compound	symmetry	theory	compression modulus [GPa]
Mg2HgSTe2	Imm2, No. 44	MACE-MPA-0 (machine-learned potential)	37
ordered Mg0.375Cd0.375Zn0.25O	P4mm, No. 99	MACE-MPA-0 (machine-learned potential)	136